Simulation summary

crystal & symmetry & case & functional & remark & result \\
\hline
CoFe$_2$O$_3$ & I4/mmm, tetragonal & - & DFT-PBEsol & doubtful & N(E) within ~0.2 eV of E$_F$ 0.819 states/eV per atom; spin polarization around the Fermi energy -88.49 % \\
SnGeSi4 & Imm2 & (010) surface, 6.1 Å film, hydrogen-capped & DFT (LDA) & - & E$_{vac}$ − E$_{VBM}$ 4.73 eV \\
Al$_2$NiCo & I4/mmm, tetragonal & - & EAM (force field) & - & single-crystal elastic constant C44 109.1 GPa \\
CuO & P42/mmc & - & DFT-PBEsol & - & N(E) within ~0.2 eV of E$_F$ 0.560 states/eV per atom; Fermi-surface average of v$_F$ 2.962 10⁵ m/s \\
CoFe$_4$ & C2/m, monoclinic & (100) slab, 6.9 Å film & DFT-PBEsol & doubtful & vacuum work function 4.67 eV \\
SnO & - & sheet & DFT-PBE & - & electron affinity (EA) 2.35 eV \\
wurtzite AlN & P63mc & neutral Al vacancy, 36-atom cell, Al-rich & SevenNet-0 (machine-learned potential) & - & formation enthalpy 9.44 eV \\
NbTa$_2$N$_3$ & P$\bar{6}$, hexagonal & $\mathrm{V_{Nb}}$[0] defect, 36-atom cell, from the pure elements & DFT-PBE & doubtful: it includes the strain energy of another functional's geometry & formation enthalpy 3.69 eV \\